DFT results

formula & symmetry & case & functional & result \\
\hline
EuB2O4 & Pbcn & at 300 K & DFT-r2SCAN & frequency below which heat is carried (50%) 203 cm-1; frequency below which heat is carried (90%) 823 cm-1 \\
Cs2Al2O9P2 & P-1 & evaluated at temperature T = 300 K & DFT-r2SCAN & frequency below which heat is carried (50%) 98 cm-1 \\
Zn4B6O12Se & I-43m & evaluated at temperature T = 300 K & DFT-r2SCAN & frequency below which heat is carried (50%) 55 cm-1; frequency below which heat is carried (90%) 212 cm-1 \\
Si & Ia-3 & evaluated at temperature T = 600 K & DFT-r2SCAN & frequency below which heat is carried (50%) 90 cm-1; frequency below which heat is carried (90%) 234 cm-1 \\
MoRb2O2S2 & C2/c & evaluated at temperature T = 300 K & r²SCAN+rVV10 & frequency below which heat is carried (90%) 113 cm-1 \\